First-principles data

Task: estimate the DFT-r2SCAN result for a silver dopant on a rhodium site (Ag_Rh) in GaRh₂V [I4/mmm, #139] (1/16 substitution).
Answer: lattice parameter a 3.957 angstrom, c 6.994 angstrom, mean distance between the dopant and its 12 nearest neighbours 2.732 angstrom and atomic volume change ΔΩ/Ω0 0.846 %

Q: What does vdW-DF3-opt2 give for the neutral vanadium vacancy (Vac_V) in WV₃Ta₂ [R3̄m, #166] (periodic cell with 24 atoms)?
A: The electronic density of states near the Fermi level (within about 0.4 eV) is 0.876 states/eV per atom.